Calculated properties

crystal & symmetry & case & functional & remark & result \\
\hline
Pt(111)-electrode/monoclinic HfO2(010)/Pt(111)-electrode structure & - & Hf atom (bonded to 5 O at 1.99 to 2.22 Å, 1 H at 2.31 Å and 1 Pt at 3.00 Å; bonded to the added H; 3.0 Å into the monoclinic HfO2(010) from the electrode's outer plane) at H on O's site (1.7 Å into the monoclinic HfO2(010) from the electrode's outer plane) in a stack & r2SCAN ΔSCF & atoms' shifts narrowly missed their lab check; one small model of the interface; the shift's zero is unsure by a few tenths of an eV; the frozen core made Hf's shifts 21% too large in test molecules & BE(Hf 4f) − mean BE(Hf 4f in defect-free monoclinic HfO2(010), 3–5.5 Å from the metal) -0.10 eV \\
HfO2/SiO2 gate stack on Si(110) & - & Hf atom (bonded to 5 O at 2.00 to 2.18 Å and 1 H at 2.04 Å; bonded to the added H; 4.0 Å into the amorphous HfO2 from the SiO2/HfO2 interface nearest the channel's lower face) at interstitial H (charge -1; 3.7 Å into the amorphous HfO2 from the SiO2/HfO2 interface nearest the channel's lower face) in a stack & HSE06 ΔSCF & atoms' shifts narrowly missed their lab check; one small model of the interface; includes a wider rearrangement of the stack; a final state kept from drawing electrons into an empty level; the frozen core made Hf's shifts 21% too large in test molecules & Hf 4f BE shift (reference: mean peak position inside the amorphous HfO2, defect absent) -0.29 eV \\
amorphous HfO2 on single-layer WSe2 & - & Hf atom (bonded to 6 O at 1.99 to 2.21 Å and 1 Cl at 2.64 Å; bonded to the added Cl; 2.3 Å into the amorphous HfO2 from the interface) at an O dangling bond (backed by two Hf) with Cl in place of the O (charge 0; 0.9 Å into the amorphous HfO2 from the interface) in a stack & PBEsol ΔSCF on HSE06+D3(BJ) geometries & atoms' shifts narrowly missed their lab check; one small model of the interface; the frozen core made Hf's shifts 21% too large in test molecules & Hf 4f core-level shift relative to the same atom in the defect-free structure -0.15 eV; Hf 4f ΔBE, initial-state part (with defect minus without, same atom) -0.09 eV; contribution of final-state screening to the hafnium 4f XPS shift compared with the same atom without the defect -0.06 eV \\
HfZrO4 & Pc & yttrium–hydrogen defect pair (Y_Zr–H_i), polar orthorhombic phase, Hf and Zr in alternate (001) planes, charge -2, atom: Hf with 1 H at 2.01 Å and 7 O at 2.02 to 2.26 Å, 2.0 Å from the defect & PBEsol ΔSCF on r2SCAN geometries & such values missed their lab check, which had only other elements; the frozen core may make Hf's shifts 10 to 20% too large & Hf 4f BE shift vs. pristine crystal -0.55 eV \\
amorphous HfO2 on amorphous SiO2 & - & Hf atom (bonded to 6 O at 1.97 to 2.73 Å; 2.1 Å from the defect's centre; 4.8 Å into the amorphous HfO2 from the other interface) at an O vacancy (charge +1; spin moment 1 μB; 5.5 Å into the amorphous HfO2 from the interface) in a stack & PBEsol ΔSCF on HSE06 geometries & atoms' shifts narrowly missed their lab check; one small model of the interface; the mean of any spin-split line; the frozen core made Hf's shifts 21% too large in test molecules & Hf 4f BE shift (reference: mean peak position inside the amorphous HfO2, defect absent) -0.47 eV \\
a-HfO2-coated a-InGaZn4O7 & - & Hf atom (bonded to 6 O at 2.02 to 2.35 Å and 1 F at 2.17 Å; bonded to the added F; 2.9 Å into the amorphous HfO2 from the interface) at an O vacancy with added F (charge +1; 1.8 Å into the amorphous HfO2 from the interface) in a stack & HSE06 ΔSCF & atoms' shifts narrowly missed their lab check; one small model of the interface; the frozen core made Hf's shifts 21% too large in test molecules & Hf 4f BE shift (reference: mean peak position inside the amorphous HfO2, defect absent) 0.29 eV \\
monoclinic HfO2 & - & fluorine–titanium defect pair (F_O–Ti_Hf), charge +1, on the O site with 3 Hf at 2.04 to 2.14 Å, atom: Hf with 6 O at 2.03 to 2.21 Å and 1 F at 2.18 Å, 2.2 Å from the defect & HSE06 ΔSCF on r2SCAN geometries & such values missed their lab check, which had only other elements; the frozen core may make Hf's shifts 10 to 20% too large & Hf 4f BE shift vs. pristine crystal 0.54 eV \\